At the PBE level, double perovskite barium iron molybdate shows a crystallographic density Dx of 6.46 g/cm^3, an E_compound − E_competing phases of 39 meV atom⁻¹, a cohesive energy of 5.66 eV atom⁻¹ and a N(EF) of 0.20 per eV per atom.
At the r2SCAN level, K2TlBrF4 in P4/mmm shows a crystallographic density Dx of 4.91 g/cm^3 and a cohesive energy of 3.36 eV atom⁻¹.
According to r2SCAN, LiGdO2 in P21/c has a crystallographic density Dx of 6.43 g/cm^3 and a cohesive energy of 5.83 eV atom⁻¹.
At the r2SCAN level, Na2SnGe2O7 in C2/c shows a crystallographic density Dx of 4.71 g/cm^3, an E_compound − E_competing phases of -4 meV atom⁻¹ and a cohesive energy of 4.67 eV atom⁻¹.
At the r2SCAN level, Y2NiVO6 in P21/c shows a crystallographic density Dx of 5.81 g/cm^3 and a cohesive energy of 6.48 eV atom⁻¹.
At the r2SCAN level, TmRu2Sb in Fm-3m shows a crystallographic density Dx of 11.99 g/cm^3, an E_compound − E_competing phases of 107 meV atom⁻¹ and a N(EF) of 0.046 per eV per atom.
According to r2SCAN, TaMnSb2 in P-3m1 has a crystallographic density Dx of 9.12 g/cm^3, an E_compound − E_competing phases of 151 meV atom⁻¹, a cohesive energy of 4.14 eV atom⁻¹ and a N(EF) of 0.26 per eV per atom.
At the r2SCAN level, Ti3Ni4 in R-3 shows a crystallographic density Dx of 6.99 g/cm^3, an E_compound − E_competing phases of 16 meV atom⁻¹, a cohesive energy of 5.07 eV atom⁻¹ and a N(EF) of 0.67 per eV per atom.
According to r2SCAN, lithium metaborate in I-42d has a crystallographic density Dx of 2.89 g/cm^3 and a cohesive energy of 5.89 eV atom⁻¹. Experimentally, LiBO2 (P21/c) has a density of 2.18 g/cm³.
At the r2SCAN level, Th2UO6 in Immm shows a crystallographic density Dx of 10.28 g/cm^3, an E_compound − E_competing phases of 10 meV atom⁻¹ and a cohesive energy of 7.83 eV atom⁻¹.
At the r2SCAN level, HfTaGaC in R3m shows a crystallographic density Dx of 12.15 g/cm^3, an E_compound − E_competing phases of 84 meV atom⁻¹, a cohesive energy of 6.86 eV atom⁻¹ and a N(EF) of 0.28 per eV per atom.
According to r2SCAN, zinc-blende ZnTe has a crystallographic density Dx of 5.61 g/cm^3, an E_compound − E_competing phases of -402 meV atom⁻¹ and a cohesive energy of 2.44 eV atom⁻¹. Measurements on it find a density of 5.636 g/cm³ (zincblende) and a cohesive energy of 109 kcal/mol.